First-principles data

H-transfer step from adsorbed CH3CH(CH3)OH to the Ru(0001) surface, CH3CH(CH3)OH* → CH3C(CH3)OH* + H*
functional: r²SCAN+rVV10//rev-vdW-DF2
remark: the same calculation in rev-vdW-DF2 missed its lab check
activation energy (E_a) relative to the adsorbed reactant state: 0.78 eV
apparent activation energy relative to the gas-phase reactant: -0.32 eV

O-transfer step from adsorbed MoOF3 to the Mo(110) surface, MoOF3* → MoF3* + O*
functional: optB88-vdW//rev-vdW-DF2
remark: the same calculation in rev-vdW-DF2 missed its lab check; the saddle has no imaginary mode on a rigid slab; an earlier saddle may be higher
activation energy (E_a) relative to the adsorbed reactant state: 0.37 eV